According to r2SCAN, an undercoordinated In with one dangling bond, two bonds to As and one to O near the interface of HfO2-capped, In-terminated InAs(001) (0.2 Å into the InAs from interface 1, the upper cation-terminated (001) face of InAs against HfO2, Fermi level at the VBM of InAs, against H2 molecules) (remark: one site in one model; not checked against measurements) has an E_f from the H-passivated site, q = +1 of -0.43 eV, an E_f from the H-passivated site, q = 0 of 0.30 eV and an E_f from the H-passivated site, q = -1 of 1.07 eV.